Calculated properties

| crystal | symmetry | case | theory | remark | isotropic ²⁹Si hyperfine parameter A_iso [MHz] | anisotropic ²⁹Si hyperfine constant b (A∥ = a + 2b) [MHz] |
|---|---|---|---|---|---|---|
| diamond cubic Si | Fd-3m, No. 227 | Tc interstitial defect, charge 0, spin 1/2, about D2d symmetry, nucleus: Si with 4 Si at 2.36 Å, 6.08 Å from the atom with the most spin, mean of 8 alike | DD-PBE0 on HSE06 geometries | sensitive to the k-mesh; the isotropic part lacks core polarization | -4.68 | -0.60 |